Crystal, Case, Method, Remark, Work function Φ [eV]
Ta1 Te4 W1, "2D form, both in-plane lattice constants changed by +1%", MS2, -, 5.1
titanium diselenide, 2D form, HSE03, doubtful: this k-mesh is coarse for a metal, 5.2
tantalum disulfide, "2D form, both in-plane lattice constants changed by +1.5%", PBEsol, -, 5.1
vanadyl molybdate, "2D form, uniaxial ΔL/L_0 = +2% along the in-plane direction orthogonal to a shortest lattice vector", PBEsol, -, 5.4
Fe1 P1 Te3, "2D form, in-plane uniaxial ε = +4%, ⊥ shortest lattice translation, other dimensions kept constant", WC, -, 4.7
C2 Co1 N2 S2, "2D form, uniaxial ΔL/L_0 = +1.5% along the in-plane direction orthogonal to a shortest lattice vector", PBE, -, 4.9
TiSnSe4, sheet, r2SCAN, -, 5.9
Nb1 Te4 W1, 2D form, PBEsol, -, 5.0
S2 Se2 Ti1 W1, 2D form, LDA, doubtful, 6.1
nickel oxide, 2D form, RPBE, -, 4.8
Cu2 Ga2 S1 Se1 Te2, 2D form, PBEsol+D3(BJ), doubtful, 4.6
nickel phosphorus trisulfide, 2D form, WC, not the ground state, 5.2
Ge1 Mo2 O2, 2D form, AM05, -, 4.7
Nb1 S4 Sn1, 2D form, BLYP, -, 5.5
vanadium ditelluride, 2D form, PBEsol, -, 4.6
copper(II) fluoride, "2D form, with the lattice vectors of AgF2", PBEsol, doubtful, 7.2
As2 Ge1 Pb1, "2D form, with the lattice vectors of PbSiAs2", PBE+D3(BJ), doubtful, 3.7
iridium oxide, "2D form, both in-plane lattice constants changed by +0.5%", PBEsol, -, 6.3
HfSnS2Se2, "sheet, +0.5% uniaxial strain along a shortest lattice vector", PBEsol, doubtful, 5.8
Ga1 Ge1 Sb1 Te4, 2D form, PBE, doubtful, 5.0
Hf1 Mo1 Te4, 2D form, HSE06, -, 5.2
Se2 Te2 Ti1 Zr1, 2D form, r2SCAN, -, 4.9
molybdenum disulfide, "2D form, both in-plane lattice constants changed by +2%", PBEsol, -, 5.8
niobium disulfide, "2D form, both in-plane lattice constants changed by +3%", PBE, -, 5.3
Nb2 Pd1 S6, 2D form, HSE06, doubtful: this k-mesh is coarse for a metal, 5.8
Lu1 S2 Se2 Ta1, "2D form, both in-plane lattice constants changed by +0.5%", PBEsol, doubtful, 5.7
Cl2 Y1 Zr1, "2D form, both in-plane lattice constants changed by +2.4%", LDA, doubtful, 5.1
TaSe2, "sheet, -1% biaxial strain in its plane", r2SCAN, -, 5.5
Br1 Sb1 Ta1, 2D form, PBE, doubtful, 3.2
Hf1 S3 Se1 V1, 2D form, LDA, doubtful, 5.6
S4 Ta1 W1, 2D form, PBEsol, -, 5.9
Nb1 S3 Se3 W2, 2D form, RPBE, doubtful, 5.4